* Pd₆S (#163): DFT-r2SCAN ΔHf -0.15 eV atom⁻¹